formula  symmetry  system  method  hole conductivity effective mass (directional harmonic mean) [m_e]  elastic strain energy [meV atom⁻¹]  σ (uniaxial, tension positive) [GPa]
HfO8Ti3  #12  under uniaxial strain of -1.6% in the [001] direction  GFN1-xTB (tight binding)  0.793  0.968  -1.941